Computed values

| Compound | Space group | Method | γ_surf [J/m2] |
|---|---|---|---|
| LaAuO2 (21-30) surface | P6_3/mmc, no. 194 | r2SCAN | 0.74 |